First-principles data

Task: estimate the r2SCAN+rVV10 result for HfTlKTe₃ (P2₁/m).
Answer: electrons per atom (filled shells, K 3p) 6.0, band centre from the valence band top (filled shells, K 3p) -14.42 eV, electrons per atom (filled shells, Tl 6s) 1.9, band centre from the valence band top (filled shells, Tl 6s) -5.09 eV, electrons per atom (filled shells, Tl 6p) 1.1 and electrons per atom (filled shells, Hf 5d) 2.7

Q: What does r2SCAN+rVV10 give for Ba₂GeSbTe₅ (Cmc2₁)?
A: The electrons per atom (filled shells, Ba 5p) is 6.0, the band centre from the Fermi level (filled shells, Ba 5p) is -13.92 eV, the electrons per atom (filled shells, Ge 4s) is 1.6, the band centre from the Fermi level (filled shells, Ge 4s) is -8.86 eV, the electrons per atom (filled shells, Ge 4p) is 2.4 and the electrons per atom (filled shells, Sb 5s) is 1.9.

Q: What does r2SCAN give for Zn₈Ni (I4/mmm)?
A: The volume is 13 Å³ per atom.

Q: What does r2SCAN + SOC give for InNiCoZr (F4̄3m)?
A: The orbital moments (spins along a, Zr) is -0.004 μB, the orbital moments (spins along a, Co) is 0.055 μB and the orbital moments (spins along a, Ni) is 0.032 μB.

Task: estimate the r2SCAN result for HfP₂S₆ (P4₂/m).
Answer: bulk modulus 26 GPa

Task: estimate the r2SCAN+U+rVV10 result for AuCoF₆ (P1̄).
Answer: energy of formation -1.6 eV per atom

Q: What does r2SCAN give for GaIn₂F₅ (P4/mmm)?
A: The bulk modulus is 29 GPa.

Q: What does r2SCAN give for Cs₂GeP₂ (Ibam)?
A: The r2SCAN gap without the coupling is 1.42 eV.